Computed values

With DFT-r2SCAN, we obtain for Nb1 Ru1 Ta14 (Cmmm) a 44 component of the elastic stiffness tensor in Voigt notation of 65.7 GPa, a 55 component of the elastic stiffness tensor in Voigt notation of 68.6 GPa and a 66 component of the elastic stiffness tensor in Voigt notation of 60.3 GPa.
With DFT-r2SCAN, we obtain for Co1 In2 La8 (C2/m) a mean Bader charge on lanthanum atoms of 0.66 e, a mean Bader charge on cobalt atoms of -1.75 e and a mean Bader charge on indium atoms of -1.78 e.
Calculations on As1 Cd1 In1 S1 (R3m) with r2SCAN+rVV10 yield a principal EFG component Vzz at the Cd site of -4.65 ×10²¹ V/m², a η of the EFG at Cd of 0.00, a principal EFG component Vzz at the In site of 8.39 ×10²¹ V/m², a η of the EFG at In of 0.00, a modulus of the indium nuclear quadrupole coupling e²Qq/h of 157 MHz and a max. NQR freq. (In) of 26.1 MHz.
With r2SCAN+rVV10 shifted to the HSE06 gap, we obtain for Bi1 K2 Li1 (Cmcm) a refractive index along the a axis at 589 nm of 3.48, an index of refraction along b at a wavelength of 589 nm of 3.78 and a refractive index for 589 nm light polarised parallel to the c-axis of 3.79.
Calculations on Rb3PO4 (Pnma) with DFT-r2SCAN yield a hole effective mass along b of 7.6 mₑ.
With DFT-r2SCAN, we obtain for MgRhPd2B (P4/mmm) a rhodium 4d density of states at the Fermi energy per eV per rhodium atom of 0.070, a palladium 4d density of states at the Fermi energy per eV per palladium atom of 0.034 and a boron 2p density of states at the Fermi energy per eV per boron atom of 0.019.
With r2SCAN+rVV10 shifted to the HSE06 gap, we obtain for At1 La1 S1 (R-3m) a refractive index for 589 nm light polarised normal to the c axis of 2.43 and a refractive index for 589 nm light polarised parallel to the c-axis of 2.40.
Calculations on Na2 O7 Te1 U1 (Ama2) with DFT-r2SCAN yield an electron density-of-states effective mass of 20 mₑ, an electron effective density of states (Nc) at room temperature of 2.3e+21 cm^-3, an energy separation to the next conduction band of 0.00 eV, a hole mass of 8.4 mₑ, a hole DOS effective mass of 13 mₑ and a 300 K effective density of valence-band states NV of 1.1e+21 cm^-3.
Calculations on Nb1 Ti3 Zr1 (C2/m) with DFT-r2SCAN yield a calculated bandgap of 0.0 eV.
With r2SCAN+rVV10, we obtain for Sb1 Sc4 Sn1 Te2 (P2/m) a shear elastic modulus of 41.0 GPa, an E of 102 GPa, a ν of 0.25, a calculated density of 5.54 g/cc, a hydrostatic bulk modulus of 67.8 GPa and an A^U of 0.92.
Calculations on Rh2PdAl3 (P4/mmm) with DFT-r2SCAN yield a per-atom electron population of the occupied Rh(4d) states of 8.5, a rhodium 4d band centre (filled states only, Fermi level at zero) of -3.43 eV, a per-atom electron population of the occupied Pd(4d) states of 9.4, a palladium 4d band centre (filled states only, Fermi level at zero) of -4.20 eV, a per-atom electron population of the occupied Al(3p) states of 2.1 and an aluminum 3p band centre (filled states only, Fermi level at zero) of -4.64 eV.
Calculations on BaAg3Ga2 (Cmcm) with DFT-r2SCAN yield a modulus of the gallium nuclear quadrupole coupling e²Qq/h of 13.9 MHz and a max. NQR freq. (Ga) of 7.56 MHz.
With r2SCAN+U, we obtain for Fe1 La1 O6 Sr1 Ti1 (F-43m) an average Bader volume of Sr of 15.5 Å^3, an average Bader volume of La of 18.1 Å^3, an average Bader volume of Fe of 7.0 Å^3, an average Bader volume of Ti of 6.4 Å^3 and an average Bader volume of O of 12.2 Å^3.
With DFT-r2SCAN, we obtain for Sc4HfAl5 (P4/mmm) a scandium 3d density of states at the Fermi energy per eV per scandium atom of 0.81, a hafnium 5d density of states at the Fermi energy per eV per hafnium atom of 0.90 and an aluminum 3p density of states at the Fermi energy per eV per aluminum atom of 0.25.
With DFT-r2SCAN, we obtain for In1 O6 Pt1 Te1 (P42nm) a colour parameter L* of 49, a redness (a*) of 3, a CIELAB b* of -2 and a chroma (C*ab) of 4.
Calculations on Y2Cu3Zn (Cm) with DFT-r2SCAN yield an yttrium 4d density of states at the Fermi energy per eV per yttrium atom of 1.07, a copper 3d density of states at the Fermi energy per eV per copper atom of 0.082 and a zinc 3d density of states at the Fermi energy per eV per zinc atom of 0.010.
Calculations on Ru2 Si2 Sr1 Y1 (P4mm) with DFT-r2SCAN yield an unscreened Drude plasma energy of 2.67 eV, a smallest eigenvalue of the unscreened plasma frequency tensor of 2.56 eV, a lowest plasmon energy of 1.79 eV, a width of the transparent region above the plasmon frequency of 0.00 eV, a solar absorptance αs (opaque) of 53 % and a T_lum (film thickness 10 nm) of 35 %.
With r2SCAN+rVV10, we obtain for Cs2 Na2 Te4 Ti1 (C222) a principal EFG component Vzz at the Cs site of 5.10 ×10²¹ V/m², a η of the EFG at Cs of 0.70, a modulus of the cesium nuclear quadrupole coupling e²Qq/h of 0.423 MHz, a max. NQR freq. (Cs) of 0.086 MHz, a principal EFG component Vzz at the Ti site of -1.00 ×10²¹ V/m² and a η of the EFG at Ti of 0.05.
Calculations on YCoGe (P4/nmm) with DFT-r2SCAN yield a principal EFG component Vzz at the Ge site of 1.28 ×10²¹ V/m², a η of the EFG at Ge of 0.74, a modulus of the germanium nuclear quadrupole coupling e²Qq/h of 6.05 MHz and a max. NQR freq. (Ge) of 0.962 MHz.
With DFT-r2SCAN, we obtain for CeCm5N6 (C2/m) a maximum sphere-projected spin moment of 6.49 μB.
With r2SCAN+U+rVV10, we obtain for TlBiMnCl6 (P-31c) an electron density-of-states effective mass of 1.7 mₑ, an electron effective density of states (Nc) at room temperature of 5.4e+19 cm^-3, a splitting between the lowest CB and the next like-spin CB of 0.00 eV, a hole mass of 2.5 mₑ, a hole DOS effective mass of 4.6 mₑ and a 300 K effective density of valence-band states NV of 2.5e+20 cm^-3.
With r2SCAN+rVV10 shifted to the HSE06 gap, we obtain for Cs1 Ge1 I6 Np1 (C2) a lowest photon energy with direct absorption coefficient α_dir ≥ 1 μm⁻¹ of 3.39 eV, a calculated absorption edge offset above Eg of 0.19 eV, a lowest photon energy with direct absorption coefficient α_dir ≥ 10 μm⁻¹ of 3.89 eV, an α_dir(589 nm) of 0.00 per μm and a photovoltaic efficiency limit of a 0.5 μm film from direct optical transitions of 1.2 %.
With r2SCAN+rVV10, we obtain for Cl6 Cs1 Rh1 Tl1 (P312) a distance between the nearest rhodium and chlorine atoms of 2.34 Å, a distance between the nearest thallium and chlorine atoms of 2.86 Å and a distance between the nearest cesium and chlorine atoms of 3.41 Å.
With DFT-r2SCAN, we obtain for Fe5 Pt6 V1 (Cmmm) a per-atom electron population of the occupied V(3d) states of 3.8, a vanadium 3d band centre (filled states only, Fermi level at zero) of -2.34 eV, a per-atom electron population of the occupied Fe(3d) states of 6.5, an iron 3d band centre (filled states only, Fermi level at zero) of -3.36 eV, a per-atom electron population of the occupied Pt(5d) states of 9.0 and a platinum 5d band centre (filled states only, Fermi level at zero) of -3.98 eV.